According to PBEsol, Be2CuScTe4 (Ama2) (remark: doubtful) has a m_e* of 1.06 m_e.

At the PBEsol level, Cs2PbF2Cl4 (I4/mmm) shows a m_e* of 0.66 m_e.

At the r2SCAN+rVV10 level, PbH3BrClF (Pnma) (at a pressure of 4 GPa) shows a m_e* of 0.88 m_e.

At the HSE06 level, ordered SrS0.5Te0.5 (P4/nmm) shows a m_e* of 0.24 m_e.

At the HSE06 level, NaBiHf2O6 (C2/m) shows a m_e* of 1.53 m_e.

According to PBEsol, gallium vanadate (GaVO4) (Cmcm) (in the AlVO4 lattice) (remark: doubtful) has a m_e* of 2.74 m_e.

At the HSE06 level, MgHgZn2TeSe3 (Cm) (-3% biaxial strain in the (001) plane) shows a m_e* of 0.13 m_e.

According to r2SCAN+D3(BJ), C2H9N4O4P (Cc) (at 2 GPa) (remark: doubtful) has a m_e* of 3.83 m_e.

According to HSE06, FrKMnF5 (Pmmm) (remark: doubtful) has a m_e* of 8.28 m_e.

At the PBEsol level, tetragonal perovskite strontium stannate (+3% equibiaxial strain in (001), other strain components zero) shows a m_e* of 0.28 m_e.

At the LDA level, TiCl2 (Fmm2) (+1% biaxial strain in the (010) plane, other dimensions held) (remark: doubtful) shows a m_e* of 1.01 m_e.

At the LDA level, SnSc2Se2Te2 (C2) (chemically ordered, C2) shows a m_e* of 0.45 m_e.

According to r2SCAN+D3(BJ), C4Br4S3 (P-1) has a m_e* of 1.50 m_e.

At the r2SCAN+D3(BJ) level, C10H4F2O2Se (Pnma) shows a m_e* of 2.59 m_e.

According to r2SCAN+D3(BJ), C4H6AuF6N2P (Pa-3) (-2% strain applied along the [110] axis) (remark: doubtful) has a m_e* of 1.97 m_e.

According to r2SCAN+rVV10, carbon diselenide (CSe2) (Pbcn) (remark: doubtful) has a m_e* of 1.06 m_e.

According to BEEF-vdW, In2AlGaSe6 (P1) (+0.75% uniaxial strain along [001]) has a m_e* of 0.17 m_e.

At the r²SCAN level, lithium trisilicate (Li2Si3O7) (Pbcm) (+0.8% strain applied along the [100] axis) shows a m_e* of 0.55 m_e.

According to rev-vdW-DF2, La2Te2S (R-3m) (biaxially strained by +3% in the (0001) plane) has a m_e* of 0.68 m_e.

According to r²SCAN, Hg3Mg5S7Se (P3m1) (+2% equibiaxial strain in (0001), other strain components zero) has a m_e* of 0.18 m_e.

At the r²SCAN level, CdMgSeTe (Pmn21) shows a m_e* of 0.16 m_e.

At the HSE06+D3 level, SiF4 (C2/c) shows a m_e* of 0.64 m_e.

At the r²SCAN level, powellite (calcium molybdate) shows a m_e* of 2.78 m_e.

According to r²SCAN, Li2AgTaSeS3 (P1) (remark: doubtful) has a m_e* of 3.87 m_e.